We ran harmonic transition-state theory on r2SCAN+rVV10//rev-vdW-DF2 on the elementary step CH3CH(CH3)OH* → CH3CH(CH3)O* + H* over Mo(110) in the presence of 1.7 adsorbed PhEt molecules per nm² (1.75 nm² cell, PhEt: ethylbenzene) (remark: the same calculation in rev-vdW-DF2 missed its lab check on clean surfaces' barriers; the search may have missed a lower arrangement of the layer; any barrier to entering the layer is left out; may be too fast, as any rise to the separated fragments isn't counted) and found that its log10 of the unblocked reaction probability per gas-surface encounter at 300 °C (no blocking by the layer) is 0.0.

We ran harmonic transition-state theory on r2SCAN+rVV10//rev-vdW-DF2 on the reaction Ru(dmpd)2* → Ru(dmpd)* + dmpd* on Ru(0001) precovered with 0.6 dmpd per nm² (1.59 nm² cell, dmpd: 2,4-dimethylpentadienyl) (remark: the same calculation in rev-vdW-DF2 missed its lab check on clean surfaces' barriers; the path may rise further; any barrier to entering the layer is left out; only an estimate, as no saddle converged; may be too fast, as any rise to the separated fragments isn't counted) and found that its log10 of the unblocked reaction probability per gas-surface encounter at 300 °C (no blocking by the layer) is 0.0.